{"formula": "LiLaCdSbAs", "sg": "Pmmm", "case": "2 + 2 superlattice", "xc": "PET-OMAD-S (machine-learned potential)", "atomic volume [Å³ per atom]": 23.3}
{"formula": "ordered Zr0.5Ti0.5ClF", "sg": "P-6m2, hexagonal", "case": "1 + 1 superlattice", "xc": "SevenNet-l3i5 (machine-learned potential)", "atomic volume [Å³ per atom]": 22.2}
{"formula": "ordered Ga0.75Al0.25P0.5As0.5", "sg": "Cm, monoclinic", "xc": "PET-OMat-S (machine-learned potential)", "atomic volume [Å³ per atom]": 22.3}
{"formula": "TiMoS4", "sg": "P-6m2, hexagonal", "xc": "rev-vdW-DF2", "atomic volume [Å³ per atom]": 18.3}
{"formula": "ordered PtS0.75SeTe0.25", "sg": "P3m1, trigonal", "xc": "PBE+D3(BJ)", "atomic volume [Å³ per atom]": 19.8}
{"formula": "ordered InP0.5Sb0.25As0.25", "sg": "P-4m2, tetragonal", "case": "1 + 1 superlattice", "xc": "GFN1-xTB (tight binding)", "atomic volume [Å³ per atom]": 28.7}
{"formula": "ordered Sn0.5Si0.5O2", "sg": "P-421m, tetragonal", "xc": "MACE-MPA-0+D3(BJ) (machine-learned potential)", "atomic volume [Å³ per atom]": 10.0}
{"formula": "Ga2AlBN2As2", "sg": "Pc, monoclinic", "case": "2 + 2 superlattice", "xc": "DFT-PBEsol", "atomic volume [Å³ per atom]": 14.5}